{"compound": "HfTi2Se", "system": "(110) thin film, ~10 Å thick, indexed on the ordered crystal's axes, outermost Ti replaced by Mn", "method": "PBEsol", "average nearest-neighbour interatomic distance [Å]": 2.546, "thickness excluding van der Waals radii [Å]": 8.506, "first-neighbor distance from a substitutional site to the film's host atoms [Å]": 2.390}
{"compound": "ZrSn4S2Se8", "space_group": "Cm, #8", "system": "isolated sheet, 2-layer", "method": "optB88-vdW", "conduction band minimum below the vacuum level [eV]": 5.81}
{"compound": "Ag3AsSe4(100) slab", "space_group": "Pmn21, #31", "system": "film 4.0 angstroms in thickness", "method": "HSE06", "conduction band minimum below the vacuum level [eV]": 4.49}
{"compound": "ordered Al0.25Ga0.75Te0.75Se0.25", "space_group": "Cm, #8", "method": "GW (G0W0 from PBEsol)", "calculated band gap Eg [eV]": 0.93}
{"compound": "α-Sr2VO4", "space_group": "I4/mmm", "method": "OFR2", "density of electronic states g(E) within roughly 0.4 eV on either side of the Fermi level [states/eV per atom]": 0.280, "spin polarization near EF [%]": 85.60, "maximum site-projected spin moment [Bohr magnetons]": 0.878}
{"compound": "ordered LiMg0.5Cd0.5Bi", "space_group": "P-4m2, #115", "system": "Be on the Mg site (Be(Mg)), substituted fraction x = 1/4", "method": "HSE06", "substitution energy E_sub [eV]": 1.68}
{"compound": "Ta3W4Cr(110) slab", "space_group": "P4/mmm, #123", "system": "film 4.5 angstroms in thickness", "method": "HSE06", "density of electronic states g(E) within roughly 0.2 eV on either side of the Fermi level [states/eV per atom]": 0.945}
{"compound": "Pt5Ag(110) slab", "space_group": "P4/mmm, #123", "system": "film 3.9 angstroms in thickness", "method": "HSE06", "workfunction [eV]": 5.56}